## bare Ru(0001) surface, surface Ru atom (bonded to 9 Ru, and to N of the adsorbate; 0.1 Å above the adsorbate-free surface's top heavy atom) beside reacted SiH2(NMe2)2 (split into C4H13N2Si (on Ru) and H (on Ru)), surface coverage 0.99 nm⁻²
r2SCAN ΔSCF on r2SCAN+rVV10 geometries results
remark: its lab check passed, but had no case like this; other products may be lower
Ru 3d5/2 core-level binding energy relative to EF (calibrated against one experimental peak): 279.85 eV
Ru 3d5/2 core-level shift with respect to the substrate line: -0.15 eV
initial-state term of ΔEB(Ru 3d5/2) relative to the substrate line: -0.13 eV
Ru 3d5/2 XPS shift due to final-state effects, measured from the substrate's own peak: -0.02 eV

## vertical stack of 4 MoS2 monolayers in the order AbA/CaC/AcA/CbC, registry given bottom first, anions in caps
LDA results
remark: not checked against measurements
lattice constant (fixed at the monolayer value): 3.120 angstrom
ΔV (top vacuum − bottom vacuum): 0.0 mV
out-of-plane 2D polarization (positive upward): 0.000 pC/m

## an O vacancy in amorphous In-Zn oxide (In:Zn = 1:2), 156-atom sample no. 5
HSE06 (relaxed in HSE06) + transition-state theory with r2SCAN prefactors results
remark: a learned potential made the glass; not checked against measurements; the highest saddle's energy is only estimated
base-10 logarithm of the defect diffusivity in cm²/s at 100 °C in the +2 charge state: -15.5
base-10 logarithm of the defect diffusivity in cm²/s at 200 °C in the +2 charge state: -12.6
base-10 logarithm of the defect diffusivity in cm²/s at 300 °C in the +2 charge state: -10.6
base-10 logarithm of the defect diffusivity in cm²/s at 400 °C in the +2 charge state: -9.3

## Cl-Si(100) surface (2×1, 1 Cl on each dimer atom), etch step (*Si)2(*SiCl)SiCl + Br2(g) → (*Si)2SiBrCl + *SiBrCl (Br2 breaking the Si-Si dimer bond), 1.18 nm² surface cell
HSE06-D3(BJ)//r2SCAN+rVV10 results
remark: r2SCAN+rVV10 missed its lab check on barriers; a ligand bridges two atoms, which the equation doesn't show; a lower path may exist
reverse barrier: 1.15 eV